{"formula": "rhombohedral Ag1 Ca1 Te3 Y1", "sg": "#160", "xc": "r2SCAN", "ρ [g/cm^3]": 5.33, "energy above the lowest-energy combination of other phases [meV/atom]": 27, "cohesive energy [eV per atom]": 3.99}
{"formula": "monoclinic Li1 Mn4 O5", "sg": "#12", "xc": "r2SCAN", "ρ [g/cm^3]": 5.08, "energy above the lowest-energy combination of other phases [meV/atom]": 24, "cohesive energy [eV per atom]": 4.87, "total density of states (TDOS) at EF [per eV per atom]": 0.15}